Calculations on the gas-phase oxidative addition WCp2 + H2O → WHCp2(OH) with ωB97X-D3(BJ) yield a ΔS_act at 298 K and 1 bar (triplet PES, separated reactants as reference) of -140.5 J/(mol K) and a ZPE(TS) − ZPE(separated reactants) for the triplet channel of -2.0 kJ mol⁻¹.
With rev-vdW-DF2, we obtain for the band of the rock of SiH2 bonded to two Ge (2 modes per cell) at the reacting site before the step H* + H* → H2(g) (with both atoms from the first of two neighbouring top atoms that aren't dimerised (SiH-H and SiH-H); each site atom also has an outer H) on H-covered Ge(001)-2×1, with its top layer of Si (2.6 nm² per periodic cell) an intensity-weighted centroid of the harmonic frequencies of 353 1/cm.
With DD-r2SCAN, we obtain for Li on the In site in zinc-blende InP (space group No. 216) (most stable geometry for each charge state) an E(-1/-2) - E_VBM of 0.35 eV, a pressure coefficient of ε(-1/-2) − E_V of -12 meV/GPa and a d[E_C − ε(-1/-2)]/dP of 100 meV/GPa.
Calculations on a surface N atom (bonded to 2 Si, and to Al of the adsorbate; 1.4 Å below the adsorbate-free surface's top heavy atom) beside the adsorbed product of the step N-H* + AlMe3 → N-AlMe2* + CH4 on (0001) surface of β-Si3N4 with NH2 and NH coverages of 6.0 and 6.0 nm⁻² (surface coverage 0.67 nm⁻²) with r2SCAN on r2SCAN+rVV10 geometries (remark: the product may have lower forms) yield an atoms-in-molecules (AIM) charge on N in the ground state of -2.32 e and a final-state Bader charge of N, including the core-hole charge of -1.72 e.
With DFT (LDA), we obtain for polar orthorhombic (Pca21) ZrO2 with Ge on 3.12% of the cation sites and Ti on 3.12% of the cation sites (stress-free, one quasi-random Zr30GeTiO64 cell, single domain, axis 1 the long one and 3 along the polarization as counted from fluorite) (remark: not checked against measurements) a d33 of -3.5 pm/V, a d31 of -3.0 pm/V, a d32 of -3.2 pm/V, a d15 of -4.1 pm/V, a d24 of 11.7 pm/V and an effective piezoelectric coefficient d33,f of a clamped film along c of -5.47 pm/V.
With RPBE//rev-vdW-DF2, we obtain for the reaction Rh(EtCp)(chd)* → Rh(cyclo[CH2CHCHCHCHCH])(EtCp)* + H* on Rh(111) (chd: 1,3-cyclohexadiene) an apparent activation energy relative to the gas-phase reactant of 1.16 eV.
With RPBE//rev-vdW-DF2, we obtain for an ethylcyclopentadienyl adlayer on the mixed Ni/Si-terminated NiSi(111) surface (slab cell with a surface area of 1.16 nm²) (remark: not checked against measurements; a forced packing, past saturation) an average formation energy per adsorbate with respect to CH4 and H2 gases, 5.2 adsorbates/nm² of 9.23 eV.
With binary-encounter-Bethe (BEB) theory on Hartree-Fock orbitals with an ωB97M-V threshold, we obtain for gaseous AlMe2(OEt) (name: ethoxodimethylaluminium) (remark: not checked against measurements) a total ionization cross section at an incident electron energy of 10 eV of 0.0404 Å², a total ionization cross section at an incident electron energy of 12 eV of 0.376 Å², a total ionization cross section at an incident electron energy of 15 eV of 1.58 Å², a total ionization cross section at an incident electron energy of 20 eV of 5.14 Å², a total ionization cross section at an incident electron energy of 30 eV of 10.3 Å² and a total ionization cross section at an incident electron energy of 50 eV of 14.6 Å².